DFT results

When ordered Cd$_{0.2}$Zn$_{0.8}$S [No. 160] (-1% uniaxial deformation along [0001]) is calculated with GGA-PBEsol, the length of lattice vector a is 3.852 Å, the lattice constant c is 47.11 Å, the theoretical density is 4.396 g/cm³, the mean NN distance is 2.329 Å, the shortest Zn nearest-neighbour distance is 2.304 Å and the distance from Zn to its farthest first-shell neighbor is 2.341 Å.

When ordered Ge$_{0.5}$Si$_{0.5}$O$_2$ [No. 65] (+1% uniaxial deformation along [100]) is calculated with GGA-PBE, the length of lattice vector a is 6.188 Å, the unit-cell parameter b is 6.210 Å, the lattice constant c is 2.791 Å, the theoretical density is 5.101 g/cm³, the mean NN distance is 1.829 Å and the shortest O nearest-neighbour distance is 1.805 Å.